First-principles data

r²SCAN+rVV10 gives C18H10Cl2O2 in No. 2 a V/N of 10.5 A^3/atom. r²SCAN predicts that ordered Y2Ga0.5Al0.5 in No. 15 has a V/N of 28.0 A^3/atom.